{"compound": "CuGeSiP3", "space_group": "Cc", "method": "HSE06 with spin-orbit coupling", "calculated band gap E_g [eV]": 0.8}
{"compound": "Mn2Co2Al(110) surface", "space_group": "I4/mmm", "method": "r2SCAN meta-GGA", "E_vac − E_F [eV]": 4.7}